Q: What does r2SCAN+rVV10 give for the reaction WF6 → WF5* + F* at a full inhibitor layer of bis(dimethylamino)dimethylsilane (bound by SiMe2(NMe2)2 + H* → SiC4H12N* + C2H7N; 2.1 per nm²), less one molecule per cell, on OH-terminated amorphous SiO2 (4.1 OH nm⁻²) (1.45 nm² supercell) (remark: not checked against measurements; one patch of a glass that a learned potential made; the reference layer relaxed to a lower form; the slab has a lower form)?
A: The ETS relative to the separated reactants is 1.25 eV, the transition-state energy relative to the adsorbed state is 1.70 eV and the shift of the transition-state energy by the inhibitor, inhibited less uninhibited surface, each at its best site is 0.97 eV.

Q: What does transition-state theory on optB88-vdW//r2SCAN+rVV10 give for the reaction OH* + phenol → OPh* + H2O on OH-terminated amorphous Al2O3 (7.2 OH nm⁻²) (1.11 nm² supercell, gas pressure 10 Pa) (remark: r2SCAN+rVV10 missed its lab check on sticking probabilities; includes a surface proton's move; one patch of a glass that a learned potential made; other bonds change too; the slab has a lower form)?
A: The base-10 logarithm of the per-site net rate in s⁻¹ at 150 °C, assuming no competing reactions is 3.2, the base-10 logarithm of the per-site net rate in s⁻¹ at 250 °C, assuming no competing reactions is 3.6, the base-10 logarithm of the per-site net rate in s⁻¹ at 350 °C, assuming no competing reactions is 2.9 and the base-10 logarithm of the per-site net rate in s⁻¹ at 450 °C, assuming no competing reactions is 2.3.